Computed values

compound  functional  signed vertical distance of Zr above the clean slab's top atoms [angstrom]  shift of Zr from its lattice site [angstrom]  minimum Zr–Ni interatomic distance [angstrom]  AIM atomic charge q_Zr [e]  ΔM$_{slab}$ [μB]  largest atomic displacement in the host lattice [angstrom]
substitutional Zr on a top-layer site of the ferromagnetic Ni(100) surface  rev-vdW-DF2  0.41  0.41  2.53  1.37  -3.6  0.04